{"compound": "Mo1 Si4 Ti3", "space_group": "Pmmm, no. 47", "system": "point defect Ta_Mo, 1 in 4", "method": "PBEsol", "average DOS within approximately ±0.4 eV of the Fermi level [states/eV per atom]": 0.618}
{"compound": "Cr2 Mn1 Pd9", "space_group": "P4/mmm, no. 123", "system": "point defect Zn_Pd (site 3 of 4), 1 in 36", "method": "PBEsol", "average DOS within approximately ±0.4 eV of the Fermi level [states/eV per atom]": 1.130, "spin polarization near the Fermi level [%]": 47.01, "largest local spin magnetic moment μ_spin [μB]": 3.897}
{"compound": "FeGe2", "space_group": "I4/mcm", "system": "In substituting for Ge, 1 in 16", "method": "HSE06", "average DOS within approximately ±0.4 eV of the Fermi level [states/eV per atom]": 0.286, "spin polarization near the Fermi level [%]": 5.77, "largest local spin magnetic moment μ_spin [μB]": 2.731}
{"compound": "Ni3 W1", "space_group": "I4/mmm, no. 139", "system": "neutral point defect V_Ni (site 1 of 2), 36-atom cell", "method": "r2SCAN", "average DOS within approximately ±0.4 eV of the Fermi level [states/eV per atom]": 0.657}